DFT results

We ran HSE06 hybrid DFT on titanium dioxide [Pmmn, #59] (remark: doubtful: it includes the strain energy of another functional's geometry) and found that its E_form is -3.2 eV/atom. In the lab, TiO2 (phase not stated) shows a formation enthalpy of -944.7 kJ/mol (298 K).
We ran vdW-DF3-opt1 on Ca3SnSe4 [P4/mmm, #123] (pressurized to 1 GPa) and found that its average volume per atom is 25 Å^3/atom.